Calculated properties

According to r²SCAN+rVV10, a freestanding rutile-type TiO2 (P42/mnm) nanosheet with (110) faces and a thickness of 6 cation layers (p(2×1), clean surfaces, 2 Sc on Ti sites plus 1 O vacancy per 38 Å², dopants one cation layer below the surface) (remark: not checked against measurements) has an average ECN of Sc of 5.65, an average bond length d_avg at the Sc site of 2.064 Å, a mean Sc Bader charge of 2.12 e, a minimum Sc–Sc separation of 3.58 Å, a shortest Sc–vacancy distance d(Sc–V_O) of 3.37 Å and an average change in bond vectors far from the dopants of 0.02 Å.